Simulation summary

At the r²SCAN+SOC level, rhombohedral YPdAg4 (R3m) shows an E_form of -0.29 eV atom⁻¹. According to SevenNet-l3i5 (machine-learned potential), tetragonal CdCo2P2 (I4/mmm) has an E_form of -0.40 eV atom⁻¹. At the r²SCAN level, NaAuTe (F-43m) shows an E_form of -0.47 eV atom⁻¹. According to LDA, trigonal BaRhPO6 (P312) (remark: doubtful) has an E_form of -2.05 eV atom⁻¹. At the HSE06 level, tetragonal Ti4NiCu3 (P4mm) shows an E_form of -0.17 eV atom⁻¹. According to GGA-PBEsol, Cd4Se3Te (Pm) has an E_form of -0.51 eV atom⁻¹. According to HSE06, Ag4HfTe3S (Cm) has an E_form of -0.49 eV atom⁻¹. At the r²SCAN level, NbFePtPd (I-4m2) shows an E_form of -0.33 eV atom⁻¹. At the vdW-DF-cx level, monoclinic Ga3AlNSb3 (Cm) (remark: doubtful: it includes the strain energy of another functional's geometry) shows an E_form of -0.09 eV atom⁻¹. At the GGA-PBEsol level, Na2PbOTe (P4/mmm) shows an E_form of -1.00 eV atom⁻¹. According to rev-vdW-DF2, tetragonal Rb2TaSBr5 (I4mm) has an E_form of -1.61 eV atom⁻¹. At the r²SCAN level, trigonal InCdVBr6 (P312) shows an E_form of -1.13 eV atom⁻¹. At the r²SCAN+SOC level, Cd4PbS4Se (R3m) (remark: doubtful: it includes the strain energy of another functional's geometry) shows an E_form of -0.70 eV atom⁻¹. According to r²SCAN+rVV10, cubic Mn3Fe (Pm-3m) has an E_form of 0.54 eV atom⁻¹. At the HSE06 level, SiGe (Pmma) (remark: doubtful: it includes the strain energy of another functional's geometry) shows an E_form of 0.01 eV atom⁻¹. At the PET-MAD-S 1.6 (machine-learned potential) level, In4PAsSb2 (I-4) shows an E_form of -0.28 eV atom⁻¹. According to r²SCAN, rhombohedral ordered Sr1.5Ca0.5Rh3Zn (R3m) has an E_form of -0.39 eV atom⁻¹. According to LDA, hexagonal ordered PdIn0.5Al0.5 (P63/mmc) has an E_form of -0.69 eV atom⁻¹. According to vdW-DF-cx, tetragonal Ti2W2N3 (I4/mmm) (remark: doubtful: it includes the strain energy of another functional's geometry) has an E_form of -1.36 eV atom⁻¹. According to LDA, monoclinic ordered W0.5Mo0.5Si0.5Ge1.5 (Cm) has an E_form of -0.22 eV atom⁻¹. According to SCAN, rhombohedral KAlS2 (R-3m) (remark: doubtful: it includes the strain energy of another functional's geometry) has an E_form of -1.41 eV atom⁻¹. According to GGA-PBEsol, tetragonal Ru2Co3Ag (P4/mmm) (remark: doubtful) has an E_form of 0.25 eV atom⁻¹. According to PET-OMAD-S (machine-learned potential), trigonal Rb2LiIrI6 (P-3m1) has an E_form of -1.01 eV atom⁻¹. According to GGA-PBEsol, orthorhombic Ca2ThTe4 (Cmmm) has an E_form of -1.40 eV atom⁻¹. At the HSE06 level, tetragonal ordered Hf0.5Zr0.5MoGe (I4mm) shows an E_form of -0.60 eV atom⁻¹. At the rev-vdW-DF2 level, tetragonal Ag2ZnAsS4 (I-42m) (remark: doubtful: it includes the strain energy of another functional's geometry) shows an E_form of -0.24 eV atom⁻¹. According to r²SCAN, Mg4Bi2O (I4/mmm) has an E_form of -0.96 eV atom⁻¹. At the SevenNet-l3i5 (machine-learned potential) level, tetragonal Rh2AgIn3 (P4/mmm) shows an E_form of -0.31 eV atom⁻¹. According to r²SCAN, CaFe2SiP (I4mm) has an E_form of -0.51 eV atom⁻¹. According to rev-vdW-DF2, monoclinic ordered SnPtS1.5Se2.5 (Pm) (remark: doubtful: it includes the strain energy of another functional's geometry) has an E_form of -0.39 eV atom⁻¹. At the HSE06 level, tetragonal AgZrZn2 (P4/mmm) shows an E_form of -0.17 eV atom⁻¹. At the MACE-MPA-0+D3(BJ) (machine-learned potential) level, cubic Sn6SiO8 (F-43m) shows an E_form of -1.79 eV atom⁻¹.